Simulation summary

formula & case & method & remark & ²⁷Al Fermi contact coupling A$_{iso}$ [MHz] & axial part b of the aluminum-27 hyperfine interaction (A∥ = A$_{iso}$ + 2b) [MHz] \\
\hline
α-alumina & phosphorus atom occupying an oxygen lattice site ($\mathrm{P_{O}}$), charge 0, spin 1/2, about C2 symmetry, nucleus: Al with 5 O at 1.79 to 2.14 Å and 1 P at 2.24 Å, 2.24 Å from the atom with the most spin, mean of 2 alike & r2SCAN on HSE06 geometries & the isotropic part lacks core polarization & 54.9 & 6.14 \\